First-principles data

According to MACE-MPA-0 (machine-learned potential), the (110) surface of Sc4ZrCu5 (P4/mmm) (9.0 Å film) has a surface energy σ of 1.2 J/m^2.

At the DFT (r2SCAN) level, the (10-10) surface plane of Pd6InBi2 intermetallic (P-62m, No. 189) (6.5 Å thick film) shows a surface energy σ of 1.0 J/m^2.